Relaxed structures from a DFT study of S on N's site at the perfect basal screw dislocation in GaN (P63mc)

They can include metastable forms and reference structures, such as a clean host or a free molecule. Learned potentials proposed many of the starting structures, and made any amorphous part.

The defect in the dipole's cell (Ga288N287S, charge +1), relaxed in r2SCAN:
576
Lattice="16.6421 -15.5336 1.5917 16.5744 15.5336 -1.592 0 0 12.7345" pbc="T T T"
N 23.267 7.453 -0.683
Ga 10.369 8.065 -0.623
N 12.209 7.441 -0.472
Ga 21.429 8.098 -0.514
N 21.437 10.048 -0.493
Ga 12.214 10.658 -0.486
N 21.423 4.885 -0.406
Ga 12.22 5.491 -0.416
N 17.74 7.459 -0.407
Ga 15.9 8.088 -0.398
N 15.905 10.039 -0.4
Ga 17.744 10.679 -0.395
N 15.904 4.864 -0.313
Ga 17.738 5.51 -0.324
N 17.741 12.629 -0.321
Ga 15.906 13.26 -0.293
N 12.203 2.262 -0.184
Ga 21.379 2.941 -0.249
N 17.72 2.275 -0.137
Ga 15.887 2.914 -0.146
N 15.921 -0.318 0.136
Ga 17.744 0.328 0.11
N 21.391 -0.325 0.199
Ga 12.239 0.317 0.181
Ga 23.153 0.375 0.248
N 3.863 2.275 0.21
Ga 29.761 2.938 0.222
N 17.765 -2.903 0.321
Ga 15.925 -2.268 0.299
N 12.245 -2.917 0.39
Ga 21.447 -2.278 0.417
N 10.429 -0.324 0.379
N 25.974 2.291 0.396
Ga 10.413 -2.267 0.534
N 23.289 -2.894 0.627
Ga 7.61 2.9 0.561
N 7.612 4.85 0.611
Ga 26.049 5.492 0.637
N 10.404 -5.497 0.656
Ga 23.299 -4.854 0.654
N 27.018 -5.516 0.946
Ga 6.702 -4.845 0.941
Ga 24.202 8.091 0.888
N 6.693 -2.892 0.967
N 24.212 4.871 0.989
Ga 9.442 5.483 0.965
N 9.429 7.437 0.951
Ga 27.025 -2.281 1.06
Ga 24.177 2.936 1.052
N 20.501 7.465 1.093
Ga 13.137 8.08 1.125
N 13.141 10.032 1.109
Ga 20.507 10.682 1.115
N 28.855 -2.92 1.2
Ga 4.858 -2.27 1.177
N 9.392 2.247 1.243
N 13.148 4.857 1.199
Ga 20.495 5.52 1.19
N 14.977 7.452 1.193
Ga 18.661 8.097 1.179
N 18.667 10.046 1.188
Ga 14.98 10.671 1.192
N 27.048 -0.33 1.278
Ga 6.649 0.35 1.318
N 18.662 4.874 1.274
Ga 14.981 5.501 1.265
N 14.978 12.622 1.279
Ga 18.665 13.267 1.28
N 4.842 -0.319 1.393
Ga 28.86 0.327 1.432
N 20.462 2.278 1.386
Ga 13.133 2.909 1.398
Ga 18.636 2.925 1.433
N 32.562 -0.324 1.477
Ga 1.17 0.329 1.49
N 14.967 2.27 1.461
N 15.011 -13.261 1.735
N 18.668 -0.317 1.731
Ga 14.994 0.321 1.711
Ga 20.48 0.344 1.749
Ga 18.685 -12.61 1.756
N 13.172 -0.324 1.788
N 28.807 2.269 1.786
Ga 4.797 2.926 1.841
N 18.698 -10.661 1.915
Ga 15.021 -10.022 1.927
N 15.006 -2.909 1.906
Ga 18.682 -2.267 1.907
N 13.182 -10.661 1.997
Ga 20.535 -10.021 2
N 15.009 -8.076 1.994
Ga 18.693 -7.438 2.009
N 18.694 -5.488 1.999
Ga 15.007 -4.857 1.994
N 20.522 -2.903 2.009
Ga 13.168 -2.271 1.956
N 24.32 -0.3 1.987
Ga 9.446 0.318 1.962
N 6.591 2.241 2.026
Ga 26.984 2.923 1.985
N 20.532 -8.072 2.095
Ga 13.168 -7.445 2.064
N 13.17 -5.499 2.077
Ga 20.532 -4.857 2.071
N 9.465 -8.092 2.238
N 9.464 -2.905 2.167
Ga 24.248 -2.258 2.221
N 26.992 4.856 2.194
Ga 6.663 5.486 2.191
Ga 24.234 -7.455 2.299
N 24.241 -5.496 2.263
Ga 9.473 -4.853 2.261
N 7.635 -5.491 2.511
Ga 26.078 -4.868 2.518
Ga 7.642 -2.255 2.548
N 23.268 7.452 2.503
N 26.07 -2.913 2.604
N 10.389 4.848 2.596
Ga 23.265 5.505 2.593
Ga 10.366 8.075 2.554
N 12.207 7.448 2.709
Ga 21.43 8.098 2.67
N 21.438 10.048 2.69
Ga 12.215 10.66 2.695
N 3.926 -2.901 2.768
Ga 29.787 -2.275 2.824
N 7.689 -0.311 2.76
N 23.194 2.252 2.753
Ga 10.378 2.904 2.832
N 21.428 4.881 2.779
Ga 12.22 5.495 2.766
N 17.739 7.459 2.777
Ga 15.899 8.089 2.785
N 15.903 10.04 2.782
Ga 17.742 10.68 2.788
Ga 26.065 0.317 2.877
Ga 21.391 2.934 2.938
N 15.904 4.865 2.87
Ga 17.738 5.51 2.86
N 17.738 12.63 2.863
Ga 15.902 13.264 2.888
N 29.796 -0.324 2.998
Ga 3.911 0.34 3.035
N 12.204 2.261 2.999
N 17.72 2.275 3.047
Ga 15.887 2.915 3.038
N 2.088 -0.317 3.055
Ga 31.622 0.323 3.075
N 17.764 -13.259 3.327
Ga 15.937 -12.613 3.342
N 15.92 -0.319 3.32
Ga 17.743 0.329 3.296
N 21.447 -0.317 3.372
Ga 12.239 0.316 3.365
Ga 23.249 0.357 3.422
N 3.864 2.275 3.394
Ga 29.747 2.916 3.391
N 15.939 -10.666 3.504
Ga 17.776 -10.023 3.513
N 17.764 -2.904 3.506
Ga 15.924 -2.268 3.483
N 21.463 -10.657 3.592
Ga 12.253 -10.025 3.614
N 17.77 -8.075 3.594
Ga 15.931 -7.44 3.587
N 15.931 -5.492 3.588
Ga 17.768 -4.854 3.582
N 12.245 -2.918 3.574
Ga 21.457 -2.272 3.595
N 10.43 -0.324 3.563
N 25.999 2.241 3.571
N 12.239 -8.081 3.664
Ga 21.464 -7.444 3.7
N 21.468 -5.489 3.677
Ga 12.243 -4.864 3.674
Ga 10.413 -2.267 3.718
Ga 7.61 2.9 3.743
Ga 10.398 -7.447 3.817
N 10.403 -5.498 3.84
Ga 23.305 -4.852 3.831
N 23.297 -2.89 3.801
N 7.612 4.85 3.793
Ga 26.048 5.497 3.826
N 23.3 -8.092 3.869
N 27.015 -5.503 4.119
Ga 6.703 -4.845 4.124
Ga 9.442 5.483 4.146
N 9.428 7.437 4.13
Ga 24.202 8.093 4.073
N 6.694 -2.892 4.15
Ga 27.029 -2.29 4.235
Ga 24.207 2.912 4.224
N 24.218 4.856 4.172
N 20.501 7.464 4.276
Ga 13.137 8.081 4.307
N 13.141 10.033 4.293
Ga 20.508 10.682 4.298
N 28.86 -2.924 4.387
Ga 4.859 -2.27 4.36
N 27.065 -0.344 4.402
N 9.393 2.247 4.426
N 13.148 4.856 4.38
Ga 14.981 5.5 4.448
Ga 20.497 5.518 4.372
N 14.977 7.452 4.376
Ga 18.662 8.096 4.361
N 18.667 10.046 4.37
Ga 14.98 10.671 4.375
Ga 6.65 0.35 4.502
N 18.664 4.873 4.457
N 14.978 12.622 4.464
Ga 18.666 13.267 4.461
N 4.845 -0.319 4.576
N 32.544 -0.319 4.646
Ga 28.87 0.314 4.608
N 14.967 2.269 4.644
N 20.466 2.275 4.566
Ga 13.134 2.909 4.581
Ga 18.64 2.923 4.615
Ga 1.158 0.328 4.668
N 15.003 -13.263 4.914
Ga 18.686 -12.61 4.94
N 18.681 -0.316 4.907
Ga 14.995 0.321 4.895
Ga 20.5 0.339 4.916
N 13.173 -0.323 4.972
N 28.812 2.258 4.974
Ga 4.798 2.926 5.025
N 18.698 -10.661 5.098
Ga 15.016 -10.028 5.11
N 15.006 -2.909 5.09
Ga 13.168 -2.271 5.139
Ga 18.687 -2.267 5.088
Ga 9.447 0.318 5.145
N 13.179 -10.674 5.179
Ga 20.535 -10.021 5.182
N 15.007 -8.08 5.179
Ga 13.168 -7.444 5.249
Ga 18.694 -7.438 5.192
N 18.696 -5.488 5.181
Ga 15.007 -4.857 5.178
N 20.528 -2.903 5.187
N 24.297 -0.311 5.174
N 6.592 2.242 5.209
Ga 26.988 2.906 5.158
N 20.533 -8.072 5.277
N 13.17 -5.498 5.261
Ga 20.534 -4.856 5.251
N 9.464 -8.089 5.425
N 24.24 -5.496 5.445
Ga 9.473 -4.853 5.444
N 9.464 -2.904 5.351
Ga 24.245 -2.263 5.401
N 26.992 4.845 5.379
Ga 6.662 5.484 5.373
Ga 24.234 -7.455 5.48
N 7.635 -5.489 5.695
Ga 26.078 -4.868 5.693
Ga 7.642 -2.254 5.732
N 23.268 7.448 5.684
Ga 10.369 8.064 5.731
N 26.069 -2.913 5.782
N 10.387 4.849 5.779
Ga 23.266 5.499 5.772
N 7.689 -0.311 5.944
Ga 26.055 0.305 5.939
N 23.196 2.249 5.934
Ga 12.22 5.491 5.948
N 12.208 7.441 5.889
Ga 21.43 8.096 5.853
N 21.437 10.047 5.874
Ga 12.213 10.659 5.877
N 3.926 -2.901 5.951
Ga 29.786 -2.277 6.008
Ga 10.377 2.904 6.016
N 21.428 4.879 5.962
Ga 17.739 5.508 6.043
N 17.74 7.458 5.96
Ga 15.901 8.088 5.967
N 15.906 10.039 5.964
Ga 17.745 10.678 5.97
N 17.743 12.629 6.045
Ga 21.393 2.932 6.117
N 15.905 4.863 6.052
Ga 15.908 13.261 6.067
N 2.089 -0.317 6.23
N 29.794 -0.326 6.187
Ga 3.912 0.34 6.214
N 12.203 2.262 6.183
N 17.723 2.274 6.229
Ga 15.89 2.914 6.22
Ga 31.621 0.322 6.252
N 17.761 -13.259 6.508
Ga 15.933 -12.616 6.52
N 15.926 -0.318 6.502
Ga 12.239 0.317 6.548
Ga 17.752 0.328 6.475
N 21.433 -0.321 6.553
Ga 23.226 0.356 6.599
N 3.864 2.275 6.576
Ga 29.755 2.917 6.567
N 15.939 -10.668 6.686
Ga 17.776 -10.023 6.695
N 17.768 -2.903 6.688
Ga 15.927 -2.267 6.665
N 10.429 -0.324 6.746
N 21.463 -10.658 6.776
Ga 12.252 -10.03 6.794
N 12.238 -8.084 6.848
N 17.771 -8.075 6.777
Ga 15.932 -7.44 6.769
N 15.933 -5.491 6.771
Ga 17.771 -4.853 6.764
N 12.245 -2.916 6.757
Ga 21.454 -2.273 6.777
N 25.992 2.228 6.767
Ga 21.463 -7.445 6.882
N 21.465 -5.49 6.859
Ga 12.244 -4.86 6.857
Ga 10.413 -2.267 6.901
Ga 7.61 2.901 6.927
N 23.299 -8.095 7.049
Ga 10.399 -7.442 6.999
N 10.405 -5.495 7.023
Ga 23.301 -4.856 7.012
N 23.295 -2.896 6.983
N 7.612 4.852 6.977
Ga 26.046 5.509 7.002
N 27.019 -5.516 7.29
Ga 6.702 -4.844 7.308
N 6.693 -2.891 7.334
Ga 9.443 5.484 7.331
N 9.429 7.442 7.314
Ga 24.199 8.095 7.254
Ga 27.02 -2.282 7.408
Ga 24.201 2.921 7.403
N 24.219 4.861 7.356
Ga 4.858 -2.269 7.544
N 27.036 -0.33 7.522
N 20.502 7.463 7.46
Ga 13.14 8.07 7.485
Ga 18.662 8.096 7.545
N 13.149 10.019 7.466
Ga 20.507 10.682 7.482
N 28.853 -2.919 7.575
N 9.392 2.248 7.61
N 13.147 4.858 7.565
N 18.664 4.872 7.641
Ga 14.983 5.498 7.631
Ga 20.498 5.516 7.555
N 14.98 7.448 7.559
N 18.667 10.045 7.554
Ga 14.986 10.669 7.556
N 14.984 12.622 7.645
Ga 18.665 13.267 7.646
Ga 6.649 0.35 7.685
N 20.467 2.275 7.749
N 4.842 -0.319 7.759
N 32.563 -0.322 7.814
Ga 1.171 0.33 7.844
Ga 28.853 0.323 7.784
N 14.967 2.27 7.826
Ga 13.134 2.91 7.765
Ga 18.64 2.922 7.798
N 15.007 -13.264 8.098
Ga 18.686 -12.61 8.12
N 18.682 -0.316 8.093
Ga 14.996 0.321 8.076
Ga 20.502 0.339 8.102
N 13.174 -0.323 8.155
N 28.817 2.268 8.154
Ga 4.796 2.925 8.208
N 18.698 -10.66 8.28
Ga 15.019 -10.025 8.29
N 15.007 -2.908 8.272
Ga 13.169 -2.271 8.322
Ga 18.688 -2.267 8.272
N 24.224 -0.309 8.336
Ga 9.446 0.319 8.329
Ga 27.013 2.966 8.318
N 13.183 -10.672 8.36
Ga 20.536 -10.021 8.366
N 15.008 -8.078 8.361
Ga 13.17 -7.438 8.428
Ga 18.694 -7.438 8.375
N 13.171 -5.494 8.443
N 18.696 -5.488 8.365
Ga 15.009 -4.855 8.36
Ga 20.535 -4.856 8.435
N 20.53 -2.901 8.373
N 6.591 2.243 8.393
N 20.533 -8.072 8.461
N 9.464 -2.904 8.535
N 9.463 -8.081 8.605
N 24.227 -5.509 8.629
Ga 9.472 -4.852 8.628
Ga 24.236 -2.27 8.583
N 27.005 4.885 8.552
Ga 6.661 5.482 8.559
Ga 24.227 -7.465 8.664
N 7.634 -5.488 8.878
Ga 26.064 -4.914 8.854
N 26.054 -2.961 8.931
Ga 7.642 -2.254 8.916
Ga 25.908 0.484 8.882
N 23.268 7.45 8.868
Ga 10.365 8.071 8.921
N 10.388 4.85 8.963
Ga 23.265 5.503 8.956
Ga 21.43 8.098 9.037
N 3.926 -2.901 9.135
N 7.689 -0.311 9.127
N 23.191 2.244 9.126
N 21.428 4.878 9.146
Ga 12.22 5.494 9.133
N 12.208 7.449 9.075
N 17.74 7.458 9.143
N 15.903 10.039 9.149
N 21.437 10.048 9.058
Ga 12.241 10.613 9.063
Ga 29.794 -2.281 9.188
Ga 10.377 2.905 9.199
N 15.905 4.862 9.236
Ga 17.738 5.509 9.226
Ga 15.9 8.087 9.152
Ga 17.744 10.679 9.154
N 17.74 12.63 9.23
N 29.836 -0.321 9.345
Ga 21.39 2.931 9.303
Ga 15.906 13.263 9.255
N 2.086 -0.316 9.416
Ga 3.91 0.34 9.4
Ga 31.665 0.326 9.414
N 12.203 2.262 9.366
N 17.721 2.274 9.411
Ga 15.888 2.913 9.403
N 17.764 -13.259 9.691
Ga 15.938 -12.611 9.699
N 15.922 -0.318 9.685
Ga 12.239 0.317 9.731
Ga 17.746 0.328 9.656
Ga 29.766 2.951 9.735
Ga 15.926 -2.267 9.849
N 21.433 -0.321 9.751
Ga 23.227 0.356 9.828
N 3.863 2.275 9.761
N 15.94 -10.665 9.869
Ga 17.778 -10.022 9.878
Ga 17.77 -4.853 9.947
N 12.245 -2.917 9.941
N 17.766 -2.903 9.871
N 10.429 -0.324 9.93
N 25.982 2.298 9.872
N 21.461 -10.658 9.959
Ga 12.263 -10.007 9.97
N 12.242 -8.068 10.029
N 17.771 -8.074 9.96
Ga 15.932 -7.438 9.952
N 15.932 -5.49 9.954
N 21.468 -5.489 10.045
Ga 12.244 -4.862 10.041
Ga 21.454 -2.274 9.966
Ga 21.462 -7.444 10.067
Ga 10.413 -2.267 10.085
Ga 7.61 2.901 10.112
N 23.298 -8.098 10.236
Ga 10.398 -7.443 10.184
N 10.404 -5.495 10.207
Ga 23.304 -4.854 10.202
N 23.301 -2.888 10.174
N 7.612 4.852 10.162
Ga 26.051 5.498 10.192
Ga 24.201 8.093 10.439
N 27.012 -5.496 10.487
Ga 6.702 -4.844 10.492
N 6.693 -2.891 10.518
N 24.215 4.869 10.541
Ga 9.442 5.484 10.515
N 9.429 7.442 10.5
Ga 27.015 -2.569 10.572
Ga 24.199 2.93 10.582
N 20.501 7.465 10.643
N 28.884 -2.968 10.749
Ga 4.858 -2.269 10.727
N 13.147 4.858 10.748
Ga 20.495 5.519 10.737
N 14.98 7.448 10.744
Ga 13.14 8.07 10.68
Ga 18.661 8.096 10.728
N 13.148 10.019 10.67
N 18.666 10.046 10.738
Ga 14.985 10.668 10.744
Ga 20.507 10.682 10.666
S 27.007 -0.308 10.755
N 9.393 2.248 10.793
N 18.662 4.873 10.824
Ga 14.983 5.498 10.815
N 14.981 12.621 10.83
Ga 18.665 13.267 10.831
N 4.842 -0.319 10.944
Ga 6.649 0.35 10.869
N 20.46 2.276 10.934
Ga 13.134 2.909 10.948
N 32.55 -0.317 11.012
Ga 1.166 0.329 11.035
Ga 29.113 0.414 10.989
N 14.967 2.27 11.011
Ga 18.634 2.925 10.982
N 15.011 -13.261 11.279
Ga 18.685 -12.61 11.306
N 13.173 -0.323 11.338
N 18.668 -0.318 11.275
Ga 14.995 0.321 11.26
Ga 20.478 0.342 11.283
N 28.846 2.303 11.338
Ga 4.797 2.925 11.392
N 13.185 -10.654 11.538
N 18.698 -10.66 11.465
Ga 15.025 -10.019 11.475
N 15.01 -8.074 11.546
N 18.695 -5.488 11.549
Ga 15.008 -4.856 11.545
N 15.007 -2.908 11.456
Ga 13.169 -2.271 11.506
Ga 18.684 -2.268 11.455
Ga 9.446 0.318 11.512
Ga 26.984 2.889 11.5
Ga 20.535 -10.021 11.55
N 20.533 -8.072 11.645
Ga 13.17 -7.44 11.617
Ga 18.693 -7.438 11.559
N 13.171 -5.496 11.629
Ga 20.533 -4.858 11.62
N 20.526 -2.904 11.556
N 24.25 -0.309 11.606
N 6.591 2.242 11.576
N 9.464 -2.904 11.718
N 26.996 4.833 11.738
Ga 6.662 5.484 11.744
N 9.465 -8.088 11.791
Ga 24.227 -7.464 11.849
N 24.228 -5.507 11.817
Ga 9.472 -4.852 11.812
Ga 24.238 -2.259 11.787
N 7.635 -5.489 12.061
Ga 26.062 -4.913 12.092
Ga 7.642 -2.254 12.099
N 10.387 4.849 12.147
Ga 23.262 5.506 12.141
N 26.053 -2.955 12.173
N 3.926 -2.9 12.319
N 7.689 -0.311 12.311
N 23.182 2.261 12.31
Ga 29.789 -2.286 12.376
Ga 10.377 2.904 12.383
N 2.086 -0.316 12.603
N 29.836 -0.329 12.58
Ga 3.91 0.34 12.584
Ga 31.664 0.325 12.645
Ga 25.86 0.393 12.666
N 17.762 -13.258 12.876
Ga 15.936 -12.612 12.889
N 15.939 -10.666 13.054
N 21.462 -10.658 13.143
Ga 17.777 -10.023 13.063
N 17.771 -8.074 13.145
Ga 15.933 -7.437 13.138
N 15.932 -5.49 13.139
Ga 17.77 -4.853 13.132
Ga 12.252 -10.03 13.16
N 12.238 -8.084 13.214
N 21.464 -5.49 13.23
Ga 12.243 -4.862 13.226
Ga 21.462 -7.445 13.252
N 23.298 -8.095 13.423
Ga 10.399 -7.444 13.368
